First-principles data

HSE12s predicts that RhPt8Al2 (space group C2/m) has a calculated VBM–CBM gap of 0.0 eV.